{"formula": "YNaSiO4", "sg": "Pnma", "xc": "r²SCAN", "m_e* [m₀]": 0.54}
{"formula": "SnRhTe", "sg": "P2_1/c", "xc": "r²SCAN", "m_e* [m₀]": 0.37}
{"formula": "ordered Cs0.5Rb0.5ClO3", "sg": "C2/c", "xc": "r²SCAN", "m_e* [m₀]": 6.40}
{"formula": "LuBiO4", "sg": "P2/c", "xc": "r²SCAN", "m_e* [m₀]": 0.33}
{"formula": "YbCaBr4", "sg": "Cmmm", "xc": "r2SCAN+rVV10", "m_e* [m₀]": 0.62}
{"formula": "HfRa2Se2S2", "sg": "I4/mmm", "xc": "r2SCAN+rVV10", "m_e* [m₀]": 0.30}
{"formula": "Sr2N2Cl", "sg": "C2/c", "xc": "r²SCAN", "m_e* [m₀]": 0.84}
{"formula": "CrMn4O8", "sg": "C2/m", "xc": "r2SCAN+U", "m_e* [m₀]": 1.00}
{"formula": "Ba3ScU2O9", "sg": "Cm", "xc": "r2SCAN+U", "m_e* [m₀]": 5.20}
{"formula": "K2H3PO8Se", "sg": "Pc", "xc": "r²SCAN", "m_e* [m₀]": 0.74}
{"formula": "ordered Mg0.5Zn0.5Se", "sg": "R3m", "xc": "r2SCAN+rVV10", "m_e* [m₀]": 0.17}
{"formula": "HfNb3P6O24", "sg": "R3", "xc": "r²SCAN", "m_e* [m₀]": 4.40}